{"compound": "hexagonal Zr6CoSn2", "space_group": "P-62m, no. 189", "system": "neutral Zr-on-Sn antisite defect (Zr_Sn), 27-atom simulation cell", "method": "HSE06", "remark": "doubtful: a missing or small moment may come from starting with too little spin, or none", "D(E) averaged from about 0.4 eV below to about 0.4 eV above EF [states/eV per atom]": 0.743}
{"compound": "trigonal Ti6N2O", "space_group": "P-31m, no. 162", "system": "neutral N vacancy (V_N), 27-atom simulation cell", "method": "PBEsol", "D(E) averaged from about 0.4 eV below to about 0.4 eV above EF [states/eV per atom]": 0.752}